DFT results

Compound & Space group & System & Functional & Remark & Result \\
\hline
Heusler ZrAu2In & Fm-3m & neutral Au vacancy, 32-atom cell & r²SCAN-L & - & density of states within about 0.4 eV of the Fermi level 0.359 states/eV per atom \\
Hf5In3 & P4/mmm & (110) surface, 10.9 Å film & HSE06 & - & work function 3.96 eV \\
Ag$_2$CdSiS$_4$ & I-42m & - & PBEsol & - & lowest optical phonon at the zone centre (negative if imaginary) 36.93 cm⁻¹ \\
Ba$_2$VS$_4$ & P2$_1$/m & - & HSE06 & - & net moment 0.14 μB/atom \\
ZnTeMoO6 & P21212 & - & TM & - & calculated band gap 3.14 eV \\
ScTiIr & P-62m & (10-10)-oriented surface, 3.8 Å thick & HSE06 & - & density of states within about 0.2 eV of the Fermi level 0.503 states/eV per atom \\
AuIn$_8$ & I4/mmm & (101)-oriented surface, 8.2 Å thick & HSE06 & - & work function 3.91 eV \\
Ti5In & P-62m & neutral Ti vacancy (next to 2 In and 10 Ti), 36-atom cell, In-rich & r2SCAN & - & defect formation energy 1.90 eV \\
BaMg2AuAg & I4mm & (100) surface, 8.9 Å film & HSEsol & - & work function 3.28 eV \\
Ca$_3$Ga$_4$Al$_2$ & C2/m & neutral C$_{\mathrm{i}}$ defect, relative to the pure elements, supercell of 27 atoms & r²SCAN-L & doubtful: it includes the strain energy of another functional's geometry & defect formation energy 1.50 eV \\
Ti$_4$GeC$_2$P & P-6m2 & neutral V$_{\mathrm{Ti}}$ defect (site 1 of 2), 32-site supercell & r2SCAN & - & density of states within about 0.4 eV of the Fermi level 0.431 states/eV per atom \\
ZrAuCu & P-6m2 & Pd$_{\mathrm{Au}}$ defect, 16.7% Pd substitution & r²SCAN+rVV10 & - & density of states within about 0.4 eV of the Fermi level 0.644 states/eV per atom \\
Ba4Mg3 & I4/mmm & - & PBEsol & - & density of states within about 0.2 eV of the Fermi level 0.892 states/eV per atom \\
ordered HfSTe$_{0.5}$Se$_{0.5}$ & Imm2 & - & PBEsol & - & volume 24.9 Å³/atom \\
Na$_2$ZnO$_2$ & P2$_1$/c & neutral V$_{\mathrm{Na}}$ defect (site 1 of 2), 40-site supercell & DD-RSH-CAM & - & calculated gap between filled and empty levels 2.462 eV; net spin moment of the cell 1 μB; largest spin moment on one atom 0.806 μB \\
CoNi2Te2 & Ibam & (010) surface, 10.4 Å film & HISS & - & density of states within about 0.2 eV of the Fermi level 0.281 states/eV per atom \\